DFT results

r2SCAN gives the (10-10) surface plane of hexagonal Zr6RhBi2 (space group P-62m) a surface energy γ of 1.4 J/m2.

r2SCAN gives the (101) surface plane of tetragonal CuHg2AlS4 (space group I-4) (remark: perhaps lowered by a distortion) a surface energy γ of 0.5 J/m2.

r2SCAN gives the (001) surface plane of monoclinic Ho(SH)S (space group P21/m) a surface energy γ of 0.1 J/m2.

r2SCAN gives the (111) surface of Ca2NdTaO6 (space group P21) a surface energy γ of 1.3 J/m2.

r2SCAN gives the (111) surface plane of cubic Ca6Sn2NF (space group Fm-3m) a surface energy γ of 0.7 J/m2.

r2SCAN gives the (001) surface plane of monoclinic Ti2V2C3 (space group C2/m) a surface energy γ of 2.5 J/m2.

r2SCAN gives the (10-11) surface of CaCu4P2 (space group R-3m) a surface energy γ of 1.0 J/m2.

r2SCAN predicts that the (10-12) surface plane of trigonal Sc2Hf3N4 (space group P-3m1) has a surface energy γ of 1.9 J/m2.

r2SCAN predicts that the (20-21) surface plane of hexagonal Ba3GaN3 (space group P63/m) has a surface energy γ of 0.5 J/m2.

r²SCAN+rVV10 gives the (010) surface plane of orthorhombic NaErTi2O6 (space group Pmn21) a surface energy γ of 1.3 J/m2.

r2SCAN predicts that the (001) surface plane of orthorhombic Hf2Ni3As3 (space group Pnma) (treated as non-magnetic) has a surface energy γ of 1.2 J/m2.

r²SCAN+rVV10 predicts that the (210) surface plane of tetragonal Ba5Bi2O2 (space group P4/mmm) has a surface energy γ of 0.6 J/m2.

r2SCAN gives the (001) surface plane of tetragonal Nb4MoMn (space group P4/mmm) (treated as non-magnetic) a surface energy γ of 2.9 J/m2.

PBEsol gives the (21-30) surface plane of hexagonal Hf2RuAl3 (space group P63/mmc) a surface energy γ of 2.0 J/m2.

r2SCAN predicts that the (110) surface plane of orthorhombic K3In3Bi2 (space group Cmcm) has a surface energy γ of 0.2 J/m2.

r²SCAN+D4 predicts that the (11-20) surface of GaTe (space group R3m) has a surface energy γ of 0.7 J/m2.

r2SCAN predicts that the (221) surface plane of orthorhombic Ca3Ga4O9 (space group Cmm2) has a surface energy γ of 1.3 J/m2.

r2SCAN predicts that the (001) surface plane of orthorhombic Sc6Co5 (space group Immm) has a surface energy γ of 1.5 J/m2.

r2SCAN predicts that the (110) surface plane of cubic Nb3Al2N (space group P4132) has a surface energy γ of 2.3 J/m2.

PBEsol predicts that the (10-1) surface plane of monoclinic Hf6N5 (space group C2/m) has a surface energy γ of 1.8 J/m2.

r2SCAN gives the (111) surface plane of orthorhombic LiEr4Ge4 (space group Pnma) a surface energy γ of 1.3 J/m2.

r2SCAN predicts that the (110) surface plane of orthorhombic Ca2HfO4 (space group Pbca) has a surface energy γ of 1.3 J/m2.

r²SCAN+U gives the (21-34) surface of Mg3WO6 (space group R-3) a surface energy γ of 1.3 J/m2.

r2SCAN gives the (311) surface plane of orthorhombic Cs2HfTe3 (space group Cmcm) a surface energy γ of 0.2 J/m2.

r²SCAN+rVV10 predicts that the (0001) surface of Mo2SeS3 (space group P3m1) has a surface energy γ of 0.2 J/m2.

r2SCAN gives the (100) surface plane of orthorhombic MgSnAsP (space group I212121) a surface energy γ of 0.8 J/m2.

r2SCAN gives the (031) surface plane of orthorhombic W2Mo3Si3 (space group Ibam) a surface energy γ of 2.6 J/m2.

r²SCAN+rVV10 predicts that the (110) surface plane of B3 magnesium selenide has a surface energy γ of 0.6 J/m2.

r2SCAN gives the (001) surface of MnIr2 (space group Cm) a surface energy γ of 2.5 J/m2.

r2SCAN gives the (101) surface of Sc2Ti2N3 (space group C2/m) a surface energy γ of 1.4 J/m2.

r²SCAN+rVV10 gives the (023) surface plane of orthorhombic Hf2ZrN4 (space group Cmcm) a surface energy γ of 2.0 J/m2.

r2SCAN gives the (015) surface plane of orthorhombic Pr3Cu4Si4 (space group Immm) a surface energy γ of 1.4 J/m2.